First-principles data

ZnIn₆GeN₈ [P3m1], neutral N monovacancy (site 2 of 4), supercell size: 32 atoms, reference: pure elements
functional: PBE
formation energy: 1.7 eV